Calculated properties

Compound; Symmetry; Case; Functional; Typical distance from Zr to the nearest Zr [Å]; Typical distance from Zr to the nearest Al [Å]; Typical distance from Zr to the nearest Ru [Å]; Typical distance from Al to the nearest Al [Å]; Typical distance from Al to the nearest Ru [Å]; Typical distance from Ru to the nearest Ru [Å]
RuAl; Pm-3m; randomly placed Zr atoms on Al sites, 6% of Al sites, equivalent to 2.8 per 100 total lattice sites; PBEsol; 4.71; 2.98; 2.65; 2.96; 2.57; 2.94